H diffusion along the (10-11)[1-210] symmetric tilt grain boundary in hcp Ru | DFT (r2SCAN) (remark: this method missed its lab check) | energy penalty for substitutional occupancy by H relative to its most stable state there 1.56 eV | ΔE(H_i) relative to the most stable H state there 0.00 eV